r²SCAN run on TaSiC2 [P3m1] finished: formation enthalpy = -0.15 eV atom⁻¹
GGA-PBE run on Ge₃As₄ [No. 176] (remark: doubtful) finished: formation enthalpy = 0.19 eV atom⁻¹
SevenNet-l3i5+D3(BJ) (machine-learned potential) run on anti-CdCl2-type cesium oxide finished: formation enthalpy = -1.10 eV atom⁻¹ [measured: formation enthalpy = -82.1 kcal/mol (298 K)]
GGA-PBE run on FeRh₃AsP₂ [No. 62] finished: formation enthalpy = -0.52 eV atom⁻¹